First-principles data

Cr2Sn2S5 (P-3m1, #164) by r²SCAN+rVV10 (remark: the magnetic order is undecided) -> net moment 0.64 μB per atom
LaSnTaO6 (P21/m) by r²SCAN+rVV10 -> net moment 0.00 μB per atom
orthorhombic bixbyite Mn2O3 by r²SCAN+U -> net moment 1.60 μB per atom
Ga2HfO5 (Cmcm) by r²SCAN -> net moment 0.00 μB per atom
HfVMnC (I4mm, #107) by r²SCAN -> net moment 0.13 μB per atom
YVCo3 (P-6m2, #187) by r²SCAN (remark: the magnetic order is undecided) -> net moment 0.00 μB per atom
YB3C3 (Pm-3n, #223) by r²SCAN -> net moment 0.00 μB per atom
LiBeSc5V2N8 (P2/m, #10) by r²SCAN -> net moment 0.00 μB per atom
SnSb2O7 (C2221, #20) by r²SCAN+rVV10 -> net moment 0.00 μB per atom
Sc4Ni2In3Si (Pmma, #51) by r²SCAN -> net moment 0.00 μB per atom
Y2Co3Ni (R-3m) by r²SCAN -> net moment 0.52 μB per atom
RbCuCoO2 (P21, #4) by r²SCAN+U -> net moment 0.00 μB per atom